DFT results

| Formula | Symmetry | System | Theory | Remark | Result |
|---|---|---|---|---|---|
| H-terminated Ge(111) (one H per surface Ge atom) | - | etch step (*Ge)SiH2F + H2O(g) → *GeH + SiH2F(OH)(g) (H2O breaking the last Si-Ge back bond), 1.25 nm² supercell | r2SCAN+rVV10 | - | newly formed Ge–H bond distance in the product state 1.54 Å |
| the reaction CH3NH2* → CH3* + NH2* on Si/Ti-terminated C54-TiSi2(131) (axes a < b < c) | - | - | r2SCAN+rVV10//rev-vdW-DF2 | not checked against measurements | reaction energy with each species adsorbed separately -0.47 eV |
| hydroxylated m-ZrO<sub>2</sub>(-111) with 4.5 bridging OH/nm² | - | reaction butanal → butanal* (bound by its C and its O), 1.33 nm² surface unit cell | rev-vdW-DF2//r2SCAN+rVV10 | not checked against measurements | adsorbed-product state energy with respect to the isolated reactants -1.00 eV |
| gas-phase reaction La(triaz)3 → La(triaz)2 + triaz | - | triaz: 1,3-diisopropyltriazenido | ωB97M(2)//PBE0-D3(BJ) | not checked against measurements; the functionals disagree widely | BDE at 298 K 455.9 kJ/mol |
| amorphous Al<sub>2</sub>O<sub>3</sub> surface at a coverage of 7.2 OH per nm² | - | C atom (bonded to 3 H and C) of intact adsorbed BuOH, coverage = 0.90/nm2 | PBEsol ΔSCF on r2SCAN+rVV10 geometries | not checked against measurements; one small patch, and a learned potential made the glass; the surface is metastable, as it has a lower form | core-level C 1s binding-energy shift (relative to C bonded to 3 H and C in gaseous BuOH) -0.41 eV |
| isolated Au atom on defective free-standing ML 1H-NbS<sub>2</sub> (one V_S, upper S sublayer) | - | - | rev-vdW-DF2 | the same calculation in r2SCAN+rVV10 missed its lab check | E<sub>bind</sub> at the most favourable binding site, free-atom reference, positive when bound 3.52 eV; relative energy of the permeation transition state (reference: isolated atom) -0.30 eV; energy at the most stable site relative to bulk Au -0.15 eV; transition-state energy for passing through the sheet, relative to bulk Au 3.07 eV; most favorable site energy, adatom on the perfect sheet as reference -1.51 eV; saddle-point energy for permeation through the sheet, relative to an adatom on the pristine sheet 1.71 eV |
| zincblende GaAs | - | C<sub>Ga</sub>, q = -1 | HSE06 | from a small supercell, whose images affect the defect strongly | nearest-neighbor C–As distance (4 As atoms) 2.18 Å |
| Ag on Mo's site in free-standing monolayer 2H-MoS2 | - | - | rev-vdW-DF2 | a lower bound, as the guest's own compounds aren't counted; not checked against measurements | E^f(q = 0) at the Mo-rich limit, Ag chemical potential set by bulk fcc Ag 6.77 eV; E^f(q = 0) at the S-rich limit, Ag chemical potential set by bulk fcc Ag 4.09 eV |
| aqueous [SiF5(OH)]²⁻ | - | octahedral, singlet | ωB97M-V/SMD//B3LYP-D4 with no outer waters | - | lowest Si–F WBI 0.48; largest Si–F Wiberg bond order 0.49; Wiberg bond order of the Si–hydroxide bond 0.58 |
| amorphous oxide with a metal composition of In:Ga:Zn = 1:1:2 | - | O atom (bonded to 1 In and 3 Zn; 3.19 Å from the defect) at interstitial H (charge -1; as H on metal; nearest metals Ga at 1.7 Å, In at 1.9 Å, Zn at 2.7 Å, In at 3.1 Å and Zn at 3.2 Å) | r2SCAN | such values missed their lab check; a learned potential made the glass; usually not the lowest form at this charge | ¹⁷O quadrupole coupling constant (C_Q) 2.27 MHz; EFG asymmetry parameter η 0.54 |
| clean Mo(110) | - | reaction MoCl5 → MoCl4* + Cl* at a full inhibitor layer of pivalic acid (bound by tBuCOOH → C5H9O* + O* + ½ H2; 2.6 per nm²), 1.54 nm² slab cell, gas phase at 10 Pa | transition-state theory on r2SCAN+rVV10 | not checked against measurements; from a constrained structure, not a true saddle; other bonds change too; the adsorbed precursor is ionized, so this holds only at about one per cell; the inhibitors move aside, over an unknown barrier; the product can fall back, so it assumes a further step that takes 1 s; the top may be a constrained point on the way into the layer; with estimated vibrations | log10 of net reaction events per site per second at 250 °C, disregarding competing reactions 4.1; log10 of net reaction events per site per second at 400 °C, disregarding competing reactions 2.7; log10 of net reaction events per site per second at 550 °C, disregarding competing reactions -0.4 |
| Ga2O3 | C2/m | β-gallia-type structure, axes b < c < a, β = 104°, in tension along [010], other stresses relaxed | r2SCAN | past the first instability in r2SCAN | stored elastic energy at 10% elongation 72.0 meV/atom; stored elastic energy at 12.5% elongation 105.4 meV/atom; stored elastic energy at 15% elongation 141.5 meV/atom; stored elastic energy at 17.5% elongation 178.6 meV/atom; stored elastic energy at 18.8% elongation 197.0 meV/atom; stored elastic energy at 20% elongation 214.6 meV/atom |
| amorphous oxide with a metal composition of In:Ga:Zn = 2:2:1 | - | O atom (bonded to 1 In, 1 Ga and 1 Zn; 2.65 Å from the defect) at interstitial H (charge -1; as H on metal; nearest metals In at 1.9 Å, In at 2.0 Å, In at 2.2 Å, Zn at 2.9 Å and Ga at 3.2 Å) | LAK on r2SCAN geometries | such values missed their lab check; a learned potential made the glass; usually not the lowest form at this charge | ¹⁷O quadrupole coupling constant (C_Q) 5.67 MHz |
| amorphous Ga-Zn mixed oxide with a molar Ga-to-Zn ratio of 1:1 | - | Ga atom (with a share of the trapped electrons; neighbours O at 1.83, 1.87 and 1.96 Å; nearest metal Ga at 2.48 Å; 2.41 Å from the defect) at an O vacancy holding one H (charge -1; as H on metal; the missing O was bonded to 2 Ga and 1 Zn; nearest metals Ga at 1.9 Å, Zn at 1.9 Å, Ga at 2.4 Å, Zn at 3.2 Å and Ga at 3.3 Å) | r2SCAN | such values missed their lab check; a learned potential made the glass; metals trap two of the electrons, and in HSE06 such forms are almost never as stable as charge +1 | ⁷¹Ga QCC (C_Q) -21.8 MHz; EFG asymmetry parameter η 0.60 |
| Cl_ad on the Si-terminated (112) facet of tetragonal WSi<sub>2</sub> | - | - | rev-vdW-DF2 | this method missed its lab check on binding energies | adsorption Gibbs free energy ΔG<sub>ads</sub>(T, p) at T = 200 °C and p = 10 Pa, harmonic approximation -2.84 eV; adsorption Gibbs free energy ΔG<sub>ads</sub>(T, p) at T = 300 °C and p = 10 Pa, harmonic approximation -2.64 eV; adsorption Gibbs free energy ΔG<sub>ads</sub>(T, p) at T = 400 °C and p = 10 Pa, harmonic approximation -2.44 eV |
| clean RuAl(110) | - | Cl atom (in Cl4Ta; bonded to Ta, and to Ru of the surface) of reacted TaCl5 (split into Cl4Ta (on Al and Ru) and Cl (on Al and Ru)), coverage = 1.00/nm2 | r2SCAN on r2SCAN+rVV10 geometries | other products may be lower | initial-state Bader charge of Cl (no core hole) -0.52 e; QTAIM charge of Cl in the presence of the core hole, including the hole's charge -0.02 e; adsorbate's uptake of Bader electrons in response to core ionisation (overstates the charge transfer) 0.69 |
| amorphous-phase InGaZnO<sub>4</sub> | - | In atom (bonded to 6 O; 3.93 Å from the defect) at an O vacancy holding one H (charge +1; as H on metal; the missing O was bonded to 3 In and 1 Zn; nearest metals Zn at 1.9 Å, In at 2.0 Å, In at 2.4 Å, In at 2.4 Å and Ga at 3.5 Å) | r2SCAN | such values missed their lab check, which had only other elements; a learned potential made the glass | ¹¹⁵In NQCC (C_Q) -378 MHz; EFG asymmetry parameter η 0.57 |
| reaction CNH2* → NH2* + C* on Si-terminated HfSi(210) (axes b < c < a) | - | - | r2SCAN+rVV10//rev-vdW-DF2 | the same calculation in rev-vdW-DF2 missed its lab check | activation barrier relative to the adsorbed reactant 1.61 eV |
| Σ25 (710)[001] symmetric tilt grain boundary in bcc Ta | - | - | r2SCAN + Landauer transport | this method missed its lab check | area-specific resistance 0.461 fΩ m²; average electron reflection coefficient 45.0 %; area-normalized Landauer conductance 0.9759 ×10¹⁵ S/m² |
| the reaction Ir(C2H4)2(acac)* + O* → Ir(CH3C(O)CC(CH3)O)(C2H4)2* + OH* on Ir(111) | - | acac: acetylacetonate | harmonic transition-state theory on r2SCAN+rVV10//rev-vdW-DF2 | the same calculation in rev-vdW-DF2 missed its lab check on barriers; the barrier may be too low, as DFT didn't follow the whole path | log10 of the forward rate constant in site⁻¹ s⁻¹ at 200 °C and unit coverages -1.5; log10 of the forward rate constant in site⁻¹ s⁻¹ at 300 °C and unit coverages 1.2; log10 of the forward rate constant in site⁻¹ s⁻¹ at 400 °C and unit coverages 3.0; common logarithm of the rate constant of the back reaction in s⁻¹ per site, at 300 °C and unit coverages -1.7 |
| clean Si(001)-2×1, strained by −1.5% in its plane | - | reaction N (adatom) + Si (top layer) → N (top layer) + Si (adatom) (an adatom's exchange into the top layer), 2.29 nm² cell | HSE06-D3(BJ)//r2SCAN+rVV10 | not checked against measurements | energy barrier 1.05 eV; reverse reaction barrier 0.47 eV; effective energy barrier (largest climb from any state to any later state on the path) 1.05 eV |
| Rh | Fm-3m | isolated 1.71 nm thick (100) slab, 9-atomic-layer-thick film | r2SCAN | this method missed its lab check on elements' work functions | work function Φ 5.07 eV |
| O-transfer step from adsorbed CFO to the W(110) surface, CFO* → CF* + O* | - | - | rev-vdW-DF2 | this method missed its lab check | activation barrier relative to the adsorbed reactant 0.24 eV |
| gas-phase reaction MoOCl → MoCl + O | - | - | a collision-limit estimate on ωB97M-V//PBE0-D3(BJ) with Lindemann falloff | not checked against measurements | log10(k<sub>max</sub> / s⁻¹) at 300 °C in 100 Pa N<sub>2</sub>, with k<sub>max</sub> an upper bound on the rate constant -43.4 |